Crystal, Symmetry, Case, Method, Median free path (heat carriers) [nm], Median speed (heat carriers) [km/s], Median lifetime (heat carriers) [ps]
Al5As2PSe3, Pmm2, temperature: 600 K, r2SCAN, 44, 2.5, 18